Calculated properties

With r2SCAN+rVV10, we obtain for the etch step (*Si)SiF3 + H2O(g) → *SiH + SiF3(OH)(g) (H2O breaking the last Si-Si back bond; once the site has reacted with 2 F2) on slab of Si(110) whose top-layer atoms are each capped with one F (1.25 nm² supercell) a zero-point correction to the activation barrier (from the adsorbed state) of 0.08 eV, a zero-point correction to the transition-state energy (relative to the separated reactants) of 0.12 eV and a zero-point correction to the adsorption energy before reaction of 0.04 eV.